α-quartz SiO2 [P3221], Hf on Si's site next to interstitial O, charge -1, spin 1/2, about C1 symmetry, nucleus: O with 1 Si at 1.79 Å, 1 Hf at 2.04 Å and 1 O at 2.05 Å, part of the defect and with the most spin by DFT-HSE06 → isotropic part of the ¹⁷O hyperfine tensor -29.2 MHz, ¹⁷O dipolar hyperfine coupling T (A∥ = a_iso + 2T) -95.3 MHz, nuclear quadrupole coupling constant of ¹⁷O -8.43 MHz, EFG asymmetry (Vxx − Vyy)/Vzz 0.49, net unpaired spin inside the atomic Voronoi polyhedron 0.574 electrons, site-projected net spin of s character (PAW sphere) 0.008 electrons